Computed values

formula  system  functional  remark  transition level above valence band of 4H-SiC (+2/+1) [eV]
Si at the C site near the SiO2/polar 4H-SiC interfaces, model no. 3  in 4H-SiC, 3.8 Å from Si-face SiO2/4H-SiC(0001) interface 1, site coordinated by 4 Si  TASK  one site in one model; one charge is only metastable; the same calculation in HSE06 missed its lab check  -0.63